Computed values

| Crystal | Symmetry | Functional | Average net Bader charge per Y atom [e] | Average net Bader charge per Co atom [e] |
|---|---|---|---|---|
| monoclinic Y-Co compound Y5Co4 | C2/m | r2SCAN | 1.37 | -1.72 |